Computed values

Calculations on Sc2Zn3Al [#194] with r²SCAN (remark: metallic, and in good metals electrons carry most of the heat) yield a Pugh's ductility index (B/G) of 1.43, a longitudinal speed of sound of 5.89 km/s, a shear-wave speed cs of 3.54 km/s, a mean sound velocity vm of 3.92 km/s, a Debye temp. of 455 K and a κL,min of 1.1 W/(m·K).

With r²SCAN+rVV10, we obtain for BiCrSe3 [#11] a Pugh's ductility index (B/G) of 1.94, a longitudinal speed of sound of 3.03 km/s, a shear-wave speed cs of 1.68 km/s, a mean sound velocity vm of 1.87 km/s, a Debye temp. of 190 K and a κL,min of 0.42 W/(m·K).

With r²SCAN+rVV10, we obtain for CaAg8Te6 [#148] (remark: metallic, and in good metals electrons carry most of the heat) a Pugh's ductility index (B/G) of 2.97, a longitudinal speed of sound of 2.46 km/s, a shear-wave speed cs of 1.19 km/s, a mean sound velocity vm of 1.33 km/s, a Debye temp. of 135 K and a κL,min of 0.31 W/(m·K).

With r²SCAN+U, we obtain for β-sodium ferrite a Pugh's ductility index (B/G) of 2.66, a longitudinal speed of sound of 5.82 km/s, a shear-wave speed cs of 2.91 km/s, a mean sound velocity vm of 3.27 km/s, a Debye temp. of 408 K and a κL,min of 1.1 W/(m·K).

Calculations on Ba2TiSe2S2 [I4/mmm] with r²SCAN+rVV10 yield a Pugh's ductility index (B/G) of 1.95, a longitudinal speed of sound of 4.53 km/s, a shear-wave speed cs of 2.50 km/s, a mean sound velocity vm of 2.79 km/s, a Debye temp. of 278 K and a κL,min of 0.60 W/(m·K).

With r²SCAN+rVV10, we obtain for La4AsSe2S [#10] (remark: metallic, and in good metals electrons carry most of the heat) a Pugh's ductility index (B/G) of 1.85, a longitudinal speed of sound of 4.64 km/s, a shear-wave speed cs of 2.60 km/s, a mean sound velocity vm of 2.89 km/s, a Debye temp. of 285 K and a κL,min of 0.60 W/(m·K).

With r²SCAN+U, we obtain for FeSn3(PO4)6 [#146] a Pugh's ductility index (B/G) of 1.42, a longitudinal speed of sound of 5.38 km/s, a shear-wave speed cs of 3.24 km/s, a mean sound velocity vm of 3.59 km/s, a Debye temp. of 444 K and a κL,min of 1.1 W/(m·K).

Calculations on WPt8 [I4/mmm] with r²SCAN (remark: metallic, and in good metals electrons carry most of the heat) yield a Pugh's ductility index (B/G) of 3.24, a longitudinal speed of sound of 4.34 km/s, a shear-wave speed cs of 2.03 km/s, a mean sound velocity vm of 2.28 km/s, a Debye temp. of 274 K and a κL,min of 0.76 W/(m·K).

Calculations on Ba3Ge2B6O16 [P-1] with r²SCAN yield a Pugh's ductility index (B/G) of 1.84, a longitudinal speed of sound of 5.52 km/s, a shear-wave speed cs of 3.10 km/s, a mean sound velocity vm of 3.44 km/s, a Debye temp. of 449 K and a κL,min of 1.3 W/(m·K).

Calculations on AgRuSbO6 [#15] with r²SCAN yield a Pugh's ductility index (B/G) of 2.51, a longitudinal speed of sound of 4.99 km/s, a shear-wave speed cs of 2.55 km/s, a mean sound velocity vm of 2.85 km/s, a Debye temp. of 366 K and a κL,min of 1.0 W/(m·K).

Calculations on Ca3Zn4P2 [P-62m] with r²SCAN (remark: metallic, and in good metals electrons carry most of the heat) yield a Pugh's ductility index (B/G) of 1.78, a longitudinal speed of sound of 4.96 km/s, a shear-wave speed cs of 2.81 km/s, a mean sound velocity vm of 3.12 km/s, a Debye temp. of 347 K and a κL,min of 0.82 W/(m·K).

Calculations on Sr2ZnSi2 [C2/m] with r²SCAN (remark: metallic, and in good metals electrons carry most of the heat) yield a Pugh's ductility index (B/G) of 1.32, a longitudinal speed of sound of 4.98 km/s, a shear-wave speed cs of 3.05 km/s, a mean sound velocity vm of 3.37 km/s, a Debye temp. of 341 K and a κL,min of 0.71 W/(m·K).

Calculations on Y3Mg3Pd2Zn [#189] with r²SCAN (remark: metallic, and in good metals electrons carry most of the heat) yield a Pugh's ductility index (B/G) of 3.22, a longitudinal speed of sound of 4.33 km/s, a shear-wave speed cs of 2.03 km/s, a mean sound velocity vm of 2.28 km/s, a Debye temp. of 243 K and a κL,min of 0.60 W/(m·K).

Calculations on LaCr4N4 [I4/m] with r²SCAN (remark: metallic, and in good metals electrons carry most of the heat) yield a Pugh's ductility index (B/G) of 1.41, a longitudinal speed of sound of 7.32 km/s, a shear-wave speed cs of 4.42 km/s, a mean sound velocity vm of 4.89 km/s, a Debye temp. of 650 K and a κL,min of 1.8 W/(m·K).

Calculations on LaYAu2Ge2 [#156] with r²SCAN (remark: metallic, and in good metals electrons carry most of the heat) yield a Pugh's ductility index (B/G) of 2.01, a longitudinal speed of sound of 4.04 km/s, a shear-wave speed cs of 2.21 km/s, a mean sound velocity vm of 2.46 km/s, a Debye temp. of 260 K and a κL,min of 0.59 W/(m·K).

With r²SCAN, we obtain for Y3PS6 [#36] a Pugh's ductility index (B/G) of 2.56, a longitudinal speed of sound of 4.87 km/s, a shear-wave speed cs of 2.47 km/s, a mean sound velocity vm of 2.77 km/s, a Debye temp. of 287 K and a κL,min of 0.66 W/(m·K).